Simulation summary

We ran DFT-PBEsol on HfTa2C2 (Immm) and found that its volume is 13.5 Å³/atom.